- orthorhombic ditungsten carbide [No. 60]: r2SCAN meta-GGA first-stage gravimetric Ni uptake capacity 46.4 %